{"formula": "ScWC2", "sg": "Fd-3m", "xc": "r2SCAN", "shear modulus [GPa]": 202, "Young's modulus [GPa]": 485}
{"formula": "NaAlTe2", "sg": "Fdd2", "xc": "r2SCAN+rVV10", "shear modulus [GPa]": 11, "Young's modulus [GPa]": 29}
{"formula": "Ni6Ag3Cd2In13", "sg": "P-3m1", "xc": "r2SCAN", "shear modulus [GPa]": 32, "Young's modulus [GPa]": 85}
{"formula": "Ca3InO", "sg": "Pm-3m", "xc": "r2SCAN", "shear modulus [GPa]": 30, "Young's modulus [GPa]": 76}